An O atom (bonded to 1 In, 1 Ga and 1 Zn at 1.91 to 2.44 Å) in a-InGaZnO (In:Ga:Zn = 1:4:1) (defect-free quenched configuration #3) was studied in r2SCAN with semicore states (remark: such values missed their lab check; a learned potential made the glass), where its ¹⁷O quadrupole coupling constant (C_Q) equals 5.17 MHz. Within DFT-r2SCAN, an O atom (bonded to 1 Ga and 2 Zn; 3.77 Å from the defect) at interstitial H (charge -1; as a hydroxyl; nearest metals Zn at 2.2 Å, Zn at 2.4 Å, Zn at 2.4 Å, Zn at 2.4 Å and Zn at 2.8 Å) in amorphous Ga-Zn mixed oxide with a molar Ga-to-Zn ratio of 1:5 (remark: such values missed their lab check; a learned potential made the glass; it may ionize in a larger cell; metals trap two of the electrons, and in HSE06 such forms are almost never as stable as charge +1; includes a lasting rearrangement of the glass) is found to have a ¹⁷O quadrupole coupling constant (C_Q) of 5.50 MHz and an electric field gradient asymmetry parameter of 0.36.